[DFT (PBEsol)] Mn-Ir-Co-Al compound MnIrCoAl in F-43m, #216 (remark: without LO-TO splitting): highest-frequency Γ mode without LO–TO splitting = 338 cm⁻¹
[r2SCAN+SOC] hafnium rhodium antimonide (Hf5RhSb2) in I4/mcm, #140 (remark: doubtful: it includes the strain energy of another functional's geometry): formation energy per atom = -0.6 eV/atom
[BLYP] YPdAs2 in P4/nmm, (100) surface, 12.0 Å film: calculated E_g = 0.0 eV
[SevenNet-l3i5 (machine-learned potential)] cesium potassium sulfide (Cs3KS2) in P-4m2, #115, Ba atom occupying a Cs lattice site (site 2 of 3), substituted fraction x = 1/12: ΔE_sub = -1.4 eV
[DFT-LDA] cobalt phosphoselenide in Pca21, #29, (010) surface, slab thickness = 11.1 Å: E_vac − E_VBM = 5.5 eV
[r2SCAN+SOC] CdSn4Te5 in I4, (110) surface, 20.9 Å film (remark: doubtful: it includes the strain energy of another functional's geometry): γ_surf = 0.2 J m-2
[DFT (PBEsol)] Fe-Ni-In compound Fe4NiIn2 in C2/m, #12: net magnetization = 1.3 μ_B/atom
[HSE06 hybrid DFT] hafnium zirconium nitride (HfZrN2) in P63/mmc, #194, (11-20) surface, slab thickness = 6.3 Å: calculated E_g = 0.0 eV
[HSE06 hybrid DFT] magnesium yttrium germanide (MgYGe) in I4/mmm, #139, (001) surface, slab thickness = 7.6 Å (remark: doubtful: it includes the strain energy of another functional's geometry): γ_surf = 0.9 J m-2
[revTPSS] Be3ZnCd2Se3Te3 in P31m, #157, (10-10) surface, slab thickness = 6.1 Å: E_vac − E_VBM = 5.7 eV
[HSE06 hybrid DFT] Mg-Li compound MgLi3 in Pm-3m, #221: average DOS within approximately ±0.4 eV of the Fermi level = 0.351 states/eV per atom
[r2SCAN meta-GGA] titanium tantalum carbide (TiTaC2) in I41/amd, #141, N atom occupying a C lattice site, substituted fraction x = 1/16: unit-cell edge length a = 4.393 angstrom, cell parameter along the c axis = 8.798 angstrom, ⟨d⟩ from the doped site to its 6 NNs = 2.224 angstrom, relative change in mean atomic volume = -0.332 %